r2SCAN meta-GGA predicts that TaNb3VN5 (space group R3m) (at 2 GPa) has a density of states within about 0.2 eV of the Fermi energy of 0.530 states/eV per atom.